DFT results

the aqueous cleavage of the Si-Si bond of SiH(OH)-Si on an edge of a ten-atom cage cut from silicon and capped with H, as on a (100) face (a cluster model of silicon) by HF2⁻ (3 further explicit waters, etchant at 1 mol/L, associative path) was studied in r2SCAN-D4/SMD//B3LYP-D4 (remark: this method missed its lab check), where its reactant-complex free energy at 25 °C, referenced to the free reactants equals 12.3 kJ mol⁻¹, its Gibbs free energy of the first transition state (Si-F bond formation and 2 H transfers) relative to the separated reactants at 25 °C equals 45.5 kJ mol⁻¹, its Gibbs energy change from the separated reactants to the first intermediate (adduct) at 25 °C equals 31.5 kJ mol⁻¹, its Gibbs energy of the 2nd intermediate with respect to the infinitely separated reactants at 25 °C (bond ruptured, new group attached to the centre) equals 32.8 kJ mol⁻¹, its TS3 free energy referenced to the free reactants (H transfer, 25 °C) equals 34.3 kJ mol⁻¹ and its relative Gibbs energy of the post-reaction complex (25 °C, separated reactants as zero) equals -74.1 kJ mol⁻¹.